{"compound": "monoclinic HfO2", "system": "pair made of a Lu dopant on a Hf site and a W dopant on a Hf site, charge 0, spin 1/2, about C1 symmetry, nucleus: Lu with 7 O at 2.14 to 2.33 Å, part of the defect, 3.3 Å from the atom with the most spin", "method": "PBEsol on HSE06 geometries", "remark": "the isotropic part lacks core polarization", "isotropic hyperfine constant a_iso of lutetium-175 [MHz]": 36.2, "anisotropic ¹⁷⁵Lu hyperfine constant b (A∥ = a + 2b) [MHz]": 1.83}